With r2SCAN, we obtain for a Zr substitutional on Ta in K<sub>3</sub>Ta<sub>2</sub>BiO<sub>9</sub> (P-3m1) (1 out of 4) (remark: doubtful: the moment doesn't fit the electron count, so bands are partly filled on this k-mesh) a calculated widest gap in the density of states around E<sub>F</sub> of 1.918 eV and a calculated HOMO-LUMO energy gap ΔE<sub>HL</sub> of 0.000 eV.
With r2SCAN, we obtain for Pt2AgGa2 (P4/mbm) an a-axis length of 7.475 Å and a c of 2.819 Å.
Calculations on a neutral Cu-site vacancy (next to 6 Al, 3 Cu and 1 Ru) in RuCu<sub>4</sub>Al<sub>5</sub> (Cm) (supercell of 30 atoms) with MGGAC yield a N(E) within ~0.4 eV of E<sub>F</sub> of 0.333 states/eV per atom.
With PET-MAD-S 1.6 (machine-learned potential), we obtain for a Zn substitutional on Cu in Pt<sub>2</sub>CuS<sub>4</sub> (P2/m) (1 out of 4) an energy of substitution of -0.81 eV.
Calculations on Sc<sub>3</sub>Hf<sub>4</sub>Zr<sub>4</sub> (Immm) with r2SCAN yield an a-axis length of 3.201 Å, a b lattice parameter of 4.505 Å, a c of 35.42 Å, a volumetric mass density of 7.890 g/cm³, an average nearest-neighbor distance ⟨d<sub>NN</sub>⟩ of 3.119 Å and a minimum distance between any two atoms of 3.093 Å.
Calculations on In<sub>4</sub>AlAs<sub>5</sub> (Cm) with r2SCAN yield an a-axis length of 7.367 Å, a b lattice parameter of 21.29 Å and a c of 4.255 Å.
Calculations on Ba<sub>2</sub>InGa<sub>3</sub>O<sub>8</sub> (R-3m) with MACE-MPA-0 (machine-learned potential) yield an atomic volume of 14.8 Å3/atom.
Calculations on ZrMnZnCu<sub>3</sub> (R3m) with PBEsol yield a magnetic moment per atom of 0.56 μ_B/atom.